{"compound": "Sr3AsSb", "space_group": "Pmmn, No. 59", "system": "(1 0 0) face, t_film = 7.1 Å", "method": "mBEEF", "calculated band gap [eV]": 0.5}
{"compound": "La4Al3InSe8", "space_group": "Cm", "method": "HSE", "calculated band gap [eV]": 0.6}
{"compound": "Ni6MgAs4", "space_group": "P-6m2, No. 187", "method": "r²SCAN", "calculated band gap [eV]": 0.0}
{"compound": "Cu4Pt3", "space_group": "C2/m, No. 12", "system": "(1 0 0) face, t_film = 10.4 Å", "method": "r2SCAN+SOC", "calculated band gap [eV]": 0.0}
{"compound": "AlCoLa2O6", "space_group": "R-3, No. 148", "system": "(11-20) face, t_film = 10.7 Å", "method": "HISS", "calculated band gap [eV]": 4.1}
{"compound": "Ga6ZnMg5", "space_group": "Immm, No. 71", "method": "HSE", "calculated band gap [eV]": 0.0}
{"compound": "YScSb", "space_group": "P4/nmm", "system": "(100) surface, 6.4 Å film", "method": "HSE", "calculated band gap [eV]": 0.0}
{"compound": "Sn3Se2S4", "space_group": "P-1", "method": "HSE06@PBE", "calculated band gap [eV]": 1.8}
{"compound": "Cu5Mo", "space_group": "P2/m, No. 10", "method": "vdW-DF-C09", "calculated band gap [eV]": 0.0}
{"compound": "CdCu2SiS3Se", "space_group": "Cm, No. 8", "system": "(0 1 0) face, t_film = 15.5 Å", "method": "DFT-LDA", "calculated band gap [eV]": 1.0}
{"compound": "Sc4BiTe2Se", "space_group": "I4/mmm", "method": "r²SCAN", "calculated band gap [eV]": 0.0}
{"compound": "GeS2", "space_group": "Fdd2, No. 43", "experiment": "GeS2 (amorphous, glass): optical gap 3.2 eV (approximate)", "method": "r²SCAN", "calculated band gap [eV]": 2.8}
{"compound": "RuPSe", "space_group": "P21/c, No. 14", "system": "(0 1 0) face, t_film = 5.9 Å", "method": "rev-vdW-DF2", "calculated band gap [eV]": 0.2}
{"compound": "Hf6Sn2Ge", "space_group": "P-62m", "method": "HSE", "calculated band gap [eV]": 0.0}
{"compound": "Cu8Al", "system": "(100) film, about 8 Å thick ({110} on the underlying cubic axes), with Co for the outermost Cu", "method": "HSE", "calculated band gap [eV]": 0.0}
{"compound": "La5NS4", "space_group": "R-3m, No. 166", "system": "(0 1 0) face, t_film = 7.9 Å", "method": "BLYP", "calculated band gap [eV]": 0.0}
{"compound": "Zn2Rh2Y", "space_group": "P4/mbm, No. 127", "system": "(1 0 0) face, t_film = 18.0 Å", "method": "HSE12", "calculated band gap [eV]": 0.0}
{"compound": "SnVO2", "space_group": "R-3m, No. 166", "system": "(11-20) face, t_film = 6.1 Å", "method": "HSE", "calculated band gap [eV]": 0.0}
{"compound": "SnCdPb2Se4", "space_group": "R3m, No. 160", "system": "(11-20) face, t_film = 8.4 Å", "method": "SG4", "calculated band gap [eV]": 1.0}
{"compound": "V2HfO6", "space_group": "C2/m, No. 12", "system": "(1 1 0) face, t_film = 6.5 Å", "method": "HISS", "calculated band gap [eV]": 3.7}
{"compound": "USeTe", "space_group": "Pnma", "method": "HSE", "calculated band gap [eV]": 0.0}
{"compound": "TaCrC2", "space_group": "P4/mmm, No. 123", "system": "(1 1 0) face, t_film = 8.6 Å", "method": "HSE", "calculated band gap [eV]": 0.0}
{"compound": "Pd13Rh2", "space_group": "P-1, No. 2", "system": "(1 0 0) face, t_film = 9.0 Å", "method": "r²SCAN", "calculated band gap [eV]": 0.0}
{"compound": "hexagonal YSi2", "system": "(10-11) face, t_film = 15.7 Å", "experiment": "bulk YSi2 (phase not stated): band gap 0 eV (metallic, no gap)", "method": "r2SCAN+SOC", "calculated band gap [eV]": 0.0}